Calculated properties

Formula, Symmetry, Case, Theory, Result
Ca3Pd2Ag, P4/mmm, "(110) surface, 5.0 Å film", PET-OMat-S (machine-learned potential), surface energy 0.55 J/m²
SrHf14Si9 (strontium hafnium silicide), Cm, two solute atoms near each other, SCAN+rVV10, density of states within about 0.4 eV of the Fermi level 0.496 states/eV per atom